aluminum nitride (AlN), pair made of a missing Al atom and a Hf dopant on an Al site, charge -2, atom: N with 3 Al at 1.78 to 1.80 Å, 2.1 Å from the defect by r2SCAN -> ground-state q_Bader(N) -2.32 e, Bader charge difference Δq of N (defective minus pristine crystal) 0.08 e